Q: What does PBE+D3 give for MgBr2 (R-3m)?
A: The calculated minimum direct energy gap is 4.342 eV.
In experiments on MgBr2 (P-3m1), the band gap is 8.2 eV.

Q: What does PBEsol give for Sc3GaIn4N8 (P3m1)?
A: The calculated minimum direct energy gap is 0.848 eV.

Q: What does B3LYP give for TiBaO2S (P4/mmm)?
A: The calculated minimum direct energy gap is 2.117 eV.

Task: estimate the HSE06@PBE result for W4S7Se (P3m1).
Answer: calculated minimum direct energy gap 1.902 eV